DFT results

At the PBEsol level, the (010) surface of SnGeO4 (space group Cmmm) (13.1 Å film) shows an EA of 6.5 eV. According to HSE03, the (10-10) face of wurtzite aluminum arsenide (space group P6_3mc) (14.0 Å film) has an EA of 3.7 eV. In the lab, AlAs (zincblende, F-43m) shows an electron affinity of 3.5 eV (298 K). According to PBEsol, the (10-11) face of hexagonal lanthanum oxysulfide (9.3 Å film) has an EA of 2.0 eV. At the r2SCAN level, the (001) face of Li9Bi2Sb (space group Immm) (7.0 Å film) shows an EA of 3.4 eV.